Simulation summary

Within DFT (PBE), a two-dimensional crystal of Hf2Zr2S4Te3Se is found to have a ΔE_mix vs. isostructural 2D HfZrS2Se2 and 2D HfZrS2Te2 of -0.358 meV per atom.